Computed values

| Formula | Symmetry | System | Theory | Remark | Spin-resolved residual resistivity for spin aligned with the starting magnetization [micro-ohm cm] | ρ0↓ (↓ = spin antiparallel to the starting moments) [micro-ohm cm] |
|---|---|---|---|---|---|---|
| cobalt | #194 | nitrogen atoms inserted at random interstitial positions, 3.1 per 100 lattice sites, begun with parallel moments, atoms at rest, averaged over directions | r²SCAN + Kubo-Greenwood on PBEsol geometries | not checked against measurements; this functional tends to overestimate metals' moments | 78 | 50 |